Compound & Space group & Functional & Atomic volume [A^3/atom] \\
\hline
Ir2MgSb2Zr & P-4m2, No. 115 & DFT-r2SCAN & 20.9 \\
AuInO2 & P63/mmc, No. 194 & DFT-r2SCAN & 14.8 \\
Cd2SiO4 & Fddd & DFT-r2SCAN & 12.5 \\
TlBaOBr & Pmmn & rev-vdW-DF2 & 28.4 \\